Computed values

When Fe5Co4Ni [#83] (+1.5% shear, axes [100] and [001]) is calculated with DFT (PBEsol), the mean distance to the nearest neighbour is 2.403 Å, the shortest distance from Co to its first shell of neighbours is 2.396 Å and the longest distance from Co to its first shell of neighbours is 2.446 Å.
When In2Sb4N3P3 [P3m1] (on the lattice of Ga2Sb4N3P3) is calculated with rVV10, the mean distance to the nearest neighbour is 2.380 Å and the mean distance from the In site to its first shell of neighbours is 2.435 Å.
We ran HSE06 hybrid DFT on potassium hexabromostannate [#87] (in the K2GeBr6 lattice) and found that its mean distance to the nearest neighbour is 2.787 Å and its mean distance from the Sn site to its 6 nearest neighbours is 2.606 Å.
When eta-AuSn4 [#68] (+3% shear, axes [010] and [001]) is calculated with r2SCAN meta-GGA, the mean distance to the nearest neighbour is 2.887 Å, the shortest distance from Sn to its first shell of neighbours is 2.884 Å and the longest distance from Sn to its first shell of neighbours is 3.069 Å.
When MnFe4Pt3 [#25] (in the MnFe4Ni3 lattice) is calculated with DFT (PBEsol) (remark: doubtful), the mean distance to the nearest neighbour is 2.363 Å and the mean distance from the Pt site to its 12 nearest neighbours is 2.493 Å.
When ordered W0.5Mo0.5Ni [#123] (in the WMoRu2 lattice) is calculated with r2SCAN meta-GGA, the mean distance to the nearest neighbour is 2.728 Å and the mean distance from the Ni site to its 12 nearest neighbours is 2.750 Å.
We ran DFT (PBEsol) on HfFe2Al [Fm-3m] (+2% uniaxial strain along [110], other dimensions held) and found that its mean distance to the nearest neighbour is 2.576 Å, its shortest distance from Hf to its first shell of neighbours is 2.581 Å and its longest distance from Hf to its first shell of neighbours is 2.608 Å.
When NiPt3 [#129] (in the IrPt3 lattice) is calculated with DFT (PBEsol), the mean distance to the nearest neighbour is 2.666 Å and the mean distance from the Ni site to its 12 nearest neighbours is 2.639 Å.
We ran r2SCAN meta-GGA on Ag2CuAl4 [#160] (-3% biaxial strain in (0001), no Poisson relaxation) and found that its mean distance to the nearest neighbour is 2.658 Å, its shortest distance from Ag to its first shell of neighbours is 2.747 Å and its longest distance from Ag to its first shell of neighbours is 2.804 Å.
When NbTaInC [#164] (in the NbVInC lattice) is calculated with r2SCAN meta-GGA, the mean distance to the nearest neighbour is 2.343 Å and the mean distance from the Ta site to its 3 nearest neighbours is 2.152 Å.
We ran r2SCAN meta-GGA on GaAl4N2P3 [#160] (+1.6% biaxial strain in (10-10), no Poisson relaxation) and found that its mean distance to the nearest neighbour is 2.116 Å, its shortest distance from N to its first shell of neighbours is 1.881 Å and its longest distance from N to its first shell of neighbours is 2.172 Å.
When V2Ru4ZnSi [P4/nmm] (+4.5% biaxial strain in the (100) plane, other dimensions held) is calculated with r2SCAN meta-GGA, the mean distance to the nearest neighbour is 2.558 Å, the shortest distance from Zn to its first shell of neighbours is 2.652 Å and the longest distance from Zn to its first shell of neighbours is 3.081 Å.
We ran r2SCAN meta-GGA on sodium thioarsenate [#121] (in the Ag3AsS4 lattice) and found that its mean distance to the nearest neighbour is 2.299 Å and its mean distance from the Na site to its 4 nearest neighbours is 2.577 Å.
When CsRbSrH4 [Cmcm] (on the lattice of CsRbCaH4) is calculated with DFT (PBEsol), the mean distance to the nearest neighbour is 2.456 Å and the mean distance from the Sr site to its 6 nearest neighbours is 2.305 Å.
We ran r2SCAN meta-GGA on Cu5Au2Al [#139] (in the Cu5Zn2Al lattice) and found that its mean distance to the nearest neighbour is 2.511 Å and its mean distance from the Au site to its 12 nearest neighbours is 2.657 Å.
When C4H10N2S4 [P21/c] (at 8 GPa) is calculated with r2SCAN+D3(BJ), the mean distance to the nearest neighbour is 1.213 Å, the shortest distance from H to its first shell of neighbours is 1.019 Å and the longest distance from H to its first shell of neighbours is 1.084 Å.
We ran HSE06 hybrid DFT on 36H-silicon carbide [#156] (+2.25% shear, axes [0001] and [11-20]) and found that its mean distance to the nearest neighbour is 1.875 Å, its shortest distance from C to its first shell of neighbours is 1.875 Å and its longest distance from C to its first shell of neighbours is 1.891 Å.
When silica [#1] (+2% [100] uniaxial strain, lateral dimensions fixed) is calculated with HSE06 hybrid DFT, the mean distance to the nearest neighbour is 1.615 Å, the shortest distance from Si to its first shell of neighbours is 1.603 Å and the longest distance from Si to its first shell of neighbours is 1.637 Å.
When BaCu2O2 [#141] (+2% [100] uniaxial strain, lateral dimensions fixed) is calculated with r2SCAN meta-GGA, the mean distance to the nearest neighbour is 1.994 Å, the shortest distance from Ba to its first shell of neighbours is 2.623 Å and the longest distance from Ba to its first shell of neighbours is 2.922 Å.
We ran HSE06 hybrid DFT on PbGeSeO6 [P312] (+1.5% uniaxial strain along [0001], other dimensions held) and found that its mean distance to the nearest neighbour is 1.897 Å, its shortest distance from Pb to its first shell of neighbours is 2.580 Å and its longest distance from Pb to its first shell of neighbours is 2.580 Å.
When ZrSeTe [P3m1] (+2.4% biaxial strain in the (0001) plane, other dimensions held) is calculated with r2SCAN+rVV10, the mean distance to the nearest neighbour is 2.807 Å, the shortest distance from Te to its first shell of neighbours is 2.905 Å and the longest distance from Te to its first shell of neighbours is 2.932 Å.
We ran DFT (PBEsol) on TiMn2Pt [P4/mmm] (spins 90° spiral) and found that its mean distance to the nearest neighbour is 2.649 Å.
When Mg2PbZnTe4 [#6] (+1.5% [100] uniaxial strain, lateral dimensions fixed) is calculated with r2SCAN meta-GGA, the mean distance to the nearest neighbour is 2.762 Å, the shortest distance from Mg to its first shell of neighbours is 2.788 Å and the longest distance from Mg to its first shell of neighbours is 2.957 Å.
We ran r2SCAN meta-GGA on CoNiSi [#194] (in the CoPdSi lattice) and found that its mean distance to the nearest neighbour is 2.411 Å and its mean distance from the Ni site to its 14 nearest neighbours is 2.659 Å.